Simulation summary

Formula & Symmetry & System & Theory & Calculated smallest direct gap [eV] \\
\hline
alpha-BeSO4 & - & - & HSE03 & 8.895 \\
tetragonal Na2PtH4 & I4/mmm & +2% biaxial strain in the (001) plane, other dimensions held & HSE06 & 3.275 \\